Computed values

* splitting of Al(CH2CHCH2)(C2H5)2* into Al(CH2CHCH2)(C2H5)* and C2H5* on the NiAl(100) surface with aluminum as the outermost layer: harmonic transition-state theory on rev-vdW-DF2 (remark: this method missed its lab check on barriers) lg(k_fwd/s⁻¹) at 200 °C 7.9, lg(k_fwd/s⁻¹) at 300 °C 8.9, lg(k_fwd/s⁻¹) at 400 °C 9.5, log10 of the reverse rate constant in s⁻¹ at 300 °C, per site at unit coverages 1.5, base-10 logarithm of the reactive sticking coefficient at 300 °C 0.0
* inward S transport at the spin-polarized, ferromagnetic Co(0001) surface, 2.1 S nm⁻², incorporation from the most stable surface site into the most stable subsurface site (2.15–4.3 Å deep): r2SCAN+rVV10 on rescaled rev-vdW-DF2 geometries (remark: not checked against measurements; the saddle leads to a state with a displaced host atom) overall barrier height excluding zero-point energy 4.82 eV
* the gas-phase ligand exchange CuI + Al(C2H5)3 → Cu(C2H5) + Al(C2H5)2I: collision-limit rate theory on ωB97M-V//ωB97X-D3(BJ) (remark: not checked against measurements; no saddle was found, and the real rate may be far lower; the pair may be trapped as a complex) log10 rate constant (upper bound, cm3 molecule-1 s-1, 100 °C, high-P limit) -12.4, log10 rate constant (upper bound, cm3 molecule-1 s-1, 200 °C, high-P limit) -11.6, log10 rate constant (upper bound, cm3 molecule-1 s-1, 300 °C, high-P limit) -11.0, log10 rate constant (upper bound, cm3 molecule-1 s-1, 400 °C, high-P limit) -10.7
* HfZrO4 (space group Pc), Al on Zr's site next to Al on Zr's site, polar orthorhombic phase, Hf and Zr in alternate (001) planes, charge -1, spin 1/2, about C1 symmetry, nucleus: Zr with 7 O at 2.04 to 2.32 Å, 3.55 Å from the atom with the most spin: r2SCAN on HSE06 geometries (remark: this charge is never the stable one; the isotropic part is numerically unsure by about 3 MHz; the isotropic part lacks core polarization; in a test radical the isotropic part was over 25% off the all-electron value) ⁹¹Zr Fermi contact term A_iso 4.83 MHz
* atomic O on CO-precovered Ir(211) (7.3 CO/nm²), in-plane cell area 1.09 nm²: rev-vdW-DF2 (remark: this method missed its lab check on clean surfaces; the layer rearranges into a higher form than its reference, and a lower one may exist; the layer has a lower arrangement that the search missed) reaction energy of formation from gaseous H2O and gaseous H2 0.25 eV, ΔΔE_ads vs. clean surface (positive = weaker binding) 0.46 eV
* In-Ga-Zn oxide (amorphous, 1:4:1 metal atomic ratio), Ga atom (bonded to 4 O; 3.42 Å from the defect) at interstitial H (charge -1; as H on metal; nearest metals Ga at 1.6 Å, Ga at 2.1 Å, In at 3.1 Å, Ga at 3.3 Å and Ga at 3.4 Å): DFT (r2SCAN) (remark: not checked against measurements; a learned potential made the glass; usually not the lowest form at this charge; includes a lasting rearrangement of the glass; without the cell's charged background, about 0.2 eV higher per unit of positive charge; with the core hole its sign may differ) initial-state Ga 1s core-level binding energy shift relative to the Ga average in the defect-free film 0.03 eV, initial-state Ga 1s core-level binding energy shift relative to the same atom in the defect-free structure 0.09 eV
* the reaction CH3NH2* → CH3NH* + H* on Pt(111): rev-vdW-DF2 (remark: not checked against measurements) surface reaction energy ΔE, each adsorbate in its own cell 0.54 eV
* Sr-doped polar orthorhombic ZrO2 (Pca2₁) with Sr on 6.25% of cation sites and charge-compensating vacancies on 3.12% of O sites, ε = +2% (biaxial), (001) film, Zr30Sr2O62 SQS supercell, uniform P reversal, oxygen moving across the cation planes via a Pbcm structure: r2SCAN+rVV10 (remark: this method missed its lab check; real films switch at far lower fields) intrinsic coercive field from the maximum slope of the switching path, forward 14.8 MV/cm, intrinsic switching field from the maximum slope of the energy path, backward 14.8 MV/cm
* SiMe3(NMe2) adsorbed on β-Si3N4(10-10) with 4.5 NH2 and 4.5 NH per nm², molecular adsorption, coverage 0.76 nm⁻²: r2SCAN+rVV10 nearest nonbonded approach of adsorbate H to surface H 2.02 angstrom, largest Δr(Si–N) upon adsorption 0.012 angstrom
* MgF2(110), reaction Mg(OCH3)2* → Mg vacancy + Mg(OCH3)2(g) at a top Mg atom (originally bonded to 5 F), 1.58 nm² cell: HSE06-D3(BJ)//r2SCAN+rVV10 (remark: not checked against measurements; a state may be metastable) desorption energy (E_des) of the etch product 6.02 eV
* Sr,Ta co-doped antipolar orthorhombic Pbca ZrO2 with 6.25% Sr and 12.5% Ta on the cation sites, fully relaxed Zr26Ta4Sr2O64 supercell, one special quasi-random structure: r2SCAN+rVV10 (remark: not checked against measurements) energy referenced to the polar Pca21 structure -11.3 meV per formula unit
* short-circuited Pt(111)/Hf0.5Zr0.5O2(111)/Pt(111) capacitor with the film in the ferroelectric Pca2_1 phase, 6 cation planes thick, ordered alloy, fcc Pt strained to fit the film, abrupt single-domain model, polarization counted from cubic fluorite, with Y in place of all the outermost cations and 1/2 O removed for each outermost cation at its top interface, polarized away from the top interface: r2SCAN+rVV10 (remark: not checked against measurements) out-of-plane polarization change ΔP_z from cubic fluorite to the film-center structure at zero field 21.7 μC/cm2, electric displacement D at the film center 18.7 μC/cm2, out-of-plane strain ε_zz in the middle of the film (vs. bulk at the same in-plane lattice constants) 0.1 %, mean out-of-plane polar cation–anion off-centring in the bulk material 0.17 angstrom
* SiI3OCH3 adsorbed on Si-terminated ZrSi2(021) (c < a < b): optB88-vdW//rev-vdW-DF2 (remark: the same calculation in rev-vdW-DF2 missed its lab check) energy of adsorption (negative = exothermic) -0.97 eV, formation energy referenced to gas-phase CH4, H2O, SiH4, HI and H2 -2.86 eV
* cyclo[C(CHC)CHCHCHCH] adsorbate on the Al-terminated (10-11) surface of Ni2Al3: RPBE//rev-vdW-DF2 (remark: the same calculation in rev-vdW-DF2 missed its lab check) reaction energy of formation from gaseous CH4 and gaseous H2 8.71 eV
* α-cristobalite SiO2(101) with 4.9 F per nm², surface Si atom (bonded to 3 O and F, and to N of the adsorbate; 1.5 Å below the adsorbate-free surface's top heavy atom) beside intact adsorbed Zr(NMe2)4, coverage 0.61 per nm²: r2SCAN ΔSCF on r2SCAN+rVV10 geometries (remark: its lab check passed, but had no case like this; at best metastable, as a reacted form is lower) E_B(Si 2p3/2) (adsorbate-free surface E_vac = 0, calibrated to one experimental line) 109.35 eV, XPS chemical shift of Si 2p3/2 from the substrate component -0.43 eV, Si 2p3/2 BE shift from the substrate line (initial-state part only) 0.06 eV, final-state term of ΔE_B(Si 2p3/2) relative to the substrate peak -0.49 eV
* homogeneous gas reaction in which InF3 and GeH4 swap ligands to yield InHF2 and GeH3F: PW6B95-D3(BJ)//ωB97X-D3(BJ) (remark: not checked against measurements) enthalpy barrier at 298 K with respect to the free reactants on the singlet potential energy surface 7.0 kJ/mol
* gamma-InSe (space group #160), As in an interstitial position (As_i), best-case growth conditions for incorporation, μ_As = -0.14 eV with the elemental standard state as zero: r2SCAN+rVV10 with HSE06 band edges (remark: a lower state may be missing; an unsure finite-size correction; not checked against measurements) formation energy at the VBM for charge state +3 2.39 eV
* a single Mg adatom on bare C54-TiSi2(001), unreacted with the surface: RPBE (remark: the same calculation in r2SCAN+rVV10 missed its lab check; rests on an intact structure that is metastable against reacting with the surface; the thin slab distorts; the surface is metastable, as it has a lower form) adatom adsorption energy vs. free atom, sign chosen so that positive means bound 0.70 eV
* wurtzite ZnO (space group #186), Na–Ag defect pair (Na_Zn–Ag_Zn), charge 0, spin 1, about Cs symmetry, nucleus: Zn with 4 O at 1.95 to 2.02 Å, 3.25 Å from the atom with the most spin, mean of 2 alike: r2SCAN on HSE06 geometries ⁶⁷Zn electric quadrupole coupling e²qQ/h 10.9 MHz, Voronoi spin population of the atom 0.007 electrons
* corundum (Al2O3), Mn-for-Al substitution (Mn_Al), charge 0, spin 2, about C1 symmetry, nucleus: O with 3 Al at 1.87 to 2.00 Å and 1 Mn at 1.88 Å, 1.88 Å from the atom with the most spin: PBEsol on HSE06 geometries isotropic hyperfine parameter a for ¹⁷O 1.19 MHz, uniaxial hyperfine constant b of the oxygen-17 nucleus (A∥ = a + 2b) 2.20 MHz, Voronoi spin population of the atom 0.038 electrons
* C2H4 adsorbed on bare Ti(0001), coverage 0.84 per nm², intact: r2SCAN+rVV10 (remark: the slab's magnetism is unchecked; the slab's magnetism is probably much exaggerated; at best metastable, as a reacted form is lower in r2SCAN+rVV10) shortest C_ads–Ti_surf bond distance 2.22 angstrom, shortest H_ads–Ti_surf bond distance 2.16 angstrom, largest C-C bond length change upon adsorption 0.225 angstrom, largest Δr(C–H) upon adsorption 0.028 angstrom
* the reaction Ru(cymene)(chd)* → Ru(cyclo[C(CH(CH3)2)CHCHC(CH2)CHCH])(chd)* + H* on Ru(0001) precovered with 7.5 O per nm², 1.59 nm² cell, chd: 1,3-cyclohexadiene, cymene: p-cymene: r2SCAN+rVV10//rev-vdW-DF2 (remark: the same calculation in rev-vdW-DF2 missed its lab check on clean surfaces' barriers; includes a transfer of charge that depends on the cell, and is probably overstated) activation barrier relative to the adsorbed reactant 0.57 eV
* solid Fe(C10H14O2)(CO)3 (C10H14O2 has SMILES CCCC(=O)OC1=CC=CCC1), molecular crystal, space group P21/c, 4 formula units per primitive cell: rev-vdW-DF2 mean Fe–C bond distance 1.950 angstrom, shortest non-bonded O...C distance between molecules 3.04 angstrom, minimum intermolecular H–H distance 2.18 angstrom, shortest non-bonded O...H distance between molecules 2.48 angstrom, shortest non-bonded Fe...C distance between molecules 4.34 angstrom
* amorphous GaZnO_x (Ga/Zn = 2/1), O atom (bonded to 1 Ga and 3 Zn; to 1 Ga and 2 Zn without the defect; 3.43 Å from the defect) at interstitial H (charge -1; as H on metal; nearest metals Ga at 1.6 Å, Zn at 2.1 Å, Ga at 2.3 Å, Ga at 2.9 Å and Ga at 3.1 Å): HSE06 on r2SCAN geometries (remark: such values missed their lab check; a learned potential made the glass; usually not the lowest form at this charge; includes a lasting rearrangement of the glass; the sign means little, as η is near 1) ¹⁷O NMR quadrupolar coupling parameter C_Q 3.48 MHz
* gaseous InF(OH), name: fluoro(hydroxo)indium: binary-encounter-Bethe (BEB) theory on G0W0 levels//ωB97X-D3(BJ) (remark: not checked against measurements) k_iz (Maxwellian, T_e = 2 eV) 1.4e-16 m³/s, k_iz (Maxwellian, T_e = 3 eV) 1.2e-15 m³/s, k_iz (Maxwellian, T_e = 5 eV) 8.1e-15 m³/s, k_iz (Maxwellian, T_e = 10 eV) 4.4e-14 m³/s
* gas-phase proton-transfer reaction MoCl3F2 + HF → MoCl2F3 + HCl: PW6B95-D3(BJ)//ωB97X-D3(BJ) (remark: the same calculation in ωB97M-V missed its lab check on activation energies; the saddle lies below the separated products) ΔH‡ (298 K, doublet path, vs. separated reactants) -3.0 kJ/mol
* otherwise clean (10-10)-oriented InN surface, reaction OH* → O* + H* (decomposition of an adsorbed fragment; the group's H moves to a surface N atom that is three or more bonds from its site, and its O atom bonds to a surface In atom that is two bonds from its site) at two bonded surface atoms (In-OH and N-H), A = 1.61 nm² per surface cell: RPBE//r2SCAN+rVV10 (remark: not checked against measurements) reaction energy 0.25 eV, ΔE_r to the product at the lowest-energy site found -0.11 eV
* pristine (111) facet of Pd, ordered monolayer of the phosphonic acid C18H39O3P (R-PO(OH)2 → RPO3H* + ½ H2, R = octadecyl), 4.36 molecules/nm², 2 per cell: rev-vdW-DF2 (remark: this kind of calculation missed its lab check; r2SCAN+rVV10's magnetism here may be an artefact; such changes were mostly too negative; without spin, though the layer may be magnetic) change in work function after coating (Δφ) -1.56 eV
* the gas-phase dissociative electron attachment e⁻ + Se(OH)(OtBu) → Se(OtBu) + OH⁻: CCSD(T)//ωB97X-D3(BJ) (remark: not checked against measurements) thermodynamic energy threshold E_thr at 0 K 1.11 eV
* the reactant complex of the gas-phase protolysis Al(CH3)2(OH) + H2O → Al(CH3)(OH)2 + CH4, singlet: PBE0-D3(BJ)//ωB97X-D3(BJ) (remark: not checked against measurements) 298 K enthalpy referenced to the isolated reactants -71.6 kJ/mol
* PtSSe on PtS2 with the S plane at the interface (S-Pt-Se upward), AbC BcA stacking, stacking listed bottom to top, anions in uppercase, layers strained to a common in-plane lattice constant: rev-vdW-DF2 (remark: not checked against measurements) E_v vs. top-surface vacuum level -5.347 eV, conduction-band minimum (CBM) measured from the upper-surface vacuum level -4.403 eV
* InP (space group F-43m), Cd on In's site at the P core of the 30° Shockley partial, Burgers vector 1/6⟨112⟩, line along ⟨110⟩, glide plane (111), core structure: glide set, with its core atoms paired along the line, one defect per 16.7 Å of line: DFT (r2SCAN) nearest-neighbour distance of Cd in the bulk, charge state -1 2.56 angstrom, Löwdin atomic charge on Cd in the bulk (q = -1) 1.30 e